Computed values

orthorhombic gadolinium scandate, point defect Er_Gd, substituted fraction x = 1/8; DFT-PBEsol; total magnetic moment per cell 52 μ_B; max. atomic spin moment m_s 6.774 μ_B
Ge1 Ta1 Ti1 (No. 189); optPBE-vdW; E_form -0.44 eV atom⁻¹
CaMgSc2Zn4 (R-3m); DFT-PBEsol; near-Fermi-level density of states (DOS, window half-width ≈ 0.2 eV) 0.559 states/eV per atom; Hill shear modulus 33.87 GPa; E_VRH 86.01 GPa; elastic modulus C11 124.2 GPa; elastic modulus C12 36.86 GPa; elastic modulus C13 36.50 GPa
C1 F2 Y2(11-20) surface (No. 164), 5.4 Å thick film; HSE03+SOC; E_vac − E_CBM 2.18 eV
LaSn, (001) film, about 13 Å thick, with Sr for the outermost La; DFT-HSE06; near-Fermi-level density of states (DOS, window half-width ≈ 0.2 eV) 0.678 states/eV per atom
Ru5Ni6Co (Immm); PET-OMat-S (machine-learned potential); θ_D from the mean sound velocity 455.1 K
Ir1 O8 Ru3 (No. 71); MACE-MPA-0 (machine-learned potential); S-wave velocity of the polycrystalline material 3.164 km/s; θ_D from the mean sound velocity 476.6 K
KNbO3 (potassium niobate) (No. 99); DFT (LDA); theoretical widest band gap in the vicinity of the Fermi level 1.476 eV; theoretical energy separation between the highest filled and lowest empty states 1.476 eV
Br1 N3 Pb1 (No. 62), point defect C_N (site 3 of 3), substituted fraction x = 1/24; r²SCAN+rVV10; substitution energy 2.46 eV
CoIn (P6/mmm), (10-11) surface, 10.4 Å film; DFT-r2SCAN; theoretical band gap 0.00 eV
Pd14AuBi (P4/mmm), neutral H interstitial, 32-atom cell; DFT-r2SCAN; near-Fermi-level density of states (DOS, window half-width ≈ 0.4 eV) 1.235 states/eV per atom
Al6 Nb1 Pt2 W3 (No. 160); AM05; theoretical band gap 0.00 eV
Mo1 Ta1 Te4 (No. 31); MS-PBEl; theoretical band gap 0.00 eV
Co1 Mo1 Ru1 Ti3 (No. 99), neutral point defect V_Ti (next to 4 Co, 4 Ru and 6 Ti), pure-element reservoirs, 24-atom supercell; r²SCAN+rVV10; defect formation enthalpy ΔH_f 3.53 eV
Sc12GaAl3 (P4/mmm), neutral Al vacancy (site 2 of 2), 32-atom cell, from the pure elements; DFT-HSE06 (remark: doubtful: it includes the strain energy of another functional's geometry); defect formation enthalpy ΔH_f 3.80 eV
Ir1 Si3 Y1(100) surface (No. 107), 4.2 Å thick film; r²SCAN+SOC; near-Fermi-level density of states (DOS, window half-width ≈ 0.2 eV) 0.539 states/eV per atom
Al3PAs2 (Pm), neutral As vacancy (site 3 of 4), 48-atom cell, from the pure elements; MACE-MPA-0 (machine-learned potential); defect formation enthalpy ΔH_f 3.41 eV
β-BeH2O2, point defect Au_Be, substituted fraction x = 1/8; DFT-HSE06 (remark: doubtful: it includes the strain energy of another functional's geometry); substitution energy 8.46 eV
Al3 Cu1 Ni2 (No. 11), neutral point defect V_Ni (site 1 of 2), 24 atoms/cell; DFT-HSE06; near-Fermi-level density of states (DOS, window half-width ≈ 0.4 eV) 0.228 states/eV per atom
BaSr4Zn (P4/mmm), In substituting for Zn, 1 in 4; DFT-r2SCAN; near-Fermi-level density of states (DOS, window half-width ≈ 0.4 eV) 1.142 states/eV per atom
Au1 Ni2 Sn4 (No. 166), point defect As_Au, substituted fraction x = 1/4; MS1; near-Fermi-level density of states (DOS, window half-width ≈ 0.4 eV) 0.375 states/eV per atom
TlCl (thallium(I) chloride) (No. 225); DFT-r2SCAN; theoretical E_g (direct) 2.717 eV [lab value: TlCl (CsCl structure, Pm-3m): smallest direct gap = 3.41 eV (4.2 K, X6+ to X6-)]
F6 Mg1 Pb1 (No. 148), point defect Bi_Pb, substituted fraction x = 1/4; GW (G0W0@HSE06); theoretical widest band gap in the vicinity of the Fermi level 4.115 eV; theoretical energy separation between the highest filled and lowest empty states 3.773 eV
Ge6SSe4Te (P1), neutral Cu interstitial, 24-atom cell, from the pure elements; DFT-HSE06 (remark: doubtful: it includes the strain energy of another functional's geometry); defect formation enthalpy ΔH_f 1.61 eV
Bi1 La1 O4 (No. 14), point defect F_O (site 4 of 4), substituted fraction x = 1/16; DFT-r2SCAN; substitution energy -1.59 eV
Ag3 Hf1(100) surface (No. 129), 8.0 Å thick film; DFT-HSE06; work function 3.58 eV
Al5 Co3 Ru2 (No. 123); DFT-r2SCAN; E_form -0.60 eV atom⁻¹
tetragonal rutile vanadium dioxide, point defect Ti_V, substituted fraction x = 1/8; DFT (LDA); near-Fermi-level density of states (DOS, window half-width ≈ 0.4 eV) 0.598 states/eV per atom; electron spin polarization in an energy window around E_F 49.48 %; total magnetic moment per cell 6.698 μ_B; max. atomic spin moment m_s 1.124 μ_B
Nb1 Ni2 Pt6(100) surface (No. 12), 11.0 Å thick film; vdW-DF3-opt2; near-Fermi-level density of states (DOS, window half-width ≈ 0.2 eV) 0.919 states/eV per atom
Hf2 N6 Nb1 Sc3 (No. 12); DFT-PBEsol; lowest zone-centre optic mode frequency (negative when imaginary) 149.8 1/cm
Ba1 Mg1 S2 (No. 62); r²SCAN+rVV10; average volume per atom 26.0 Å³/atom
Ag1 Br3 Rb2 (No. 62), point defect Hg_Ag, substituted fraction x = 1/8; r²SCAN+rVV10 (remark: doubtful: it includes the strain energy of another functional's geometry); substitution energy 0.94 eV